Mo(110)-(2×1)-O (θ = 1/2, 3-fold hollow sites), C atom (in C8H21N2Si; bonded to N and 3 C; one of 2 alike) of reacted SiH2(NHtBu)2 (split into C8H21N2Si (on O) and H (on Mo)), adsorption density 0.55 nm⁻² by r²SCAN+rVV10 (remark: other products may be lower) → C-N bond distance 1.48 angstrom, C-C bond distance 1.53 angstrom, vertical position with respect to the top non-H surface atom prior to adsorption 3.3 angstrom
aluminium nitride (AlN), C<sub>i</sub>, q = +1, point group Cs by PBEsol at r²SCAN's lattice → C–N bond length at the defect 1.247 angstrom
polar orthorhombic hafnium(IV) oxide [#29], C<sub>O</sub>–N<sub>O</sub>, net charge +1, oxygen site of coordination number 4, defect symmetry C1 by RPBE at r²SCAN's lattice → C–N bond length at the defect 1.339 angstrom
hydroxylated monoclinic ZrO2(-111), with 4.5 bridging OH per nm², C atom (in C12H29N3Ta; bonded to N and 3 C) of the adsorbed product of the step O-H* + Ta(NtBu)(NEt2)3 → O-Ta(NtBu)(NEt2)2* + HNEt2, coverage 0.75 per nm² by r²SCAN+rVV10 (remark: the product may have lower forms) → C-N bond distance 1.49 angstrom, shortest C–C bond 1.53 angstrom, longest C-C bond distance 1.54 angstrom, vertical position with respect to the top non-H surface atom prior to adsorption 2.1 angstrom
boron nitride (BN) [#216], C<sub>B</sub>–V<sub>B</sub>, q = -1, point group Cs by RPBE at r²SCAN's lattice → length of the shortest C–N bond at the defect center 1.400 angstrom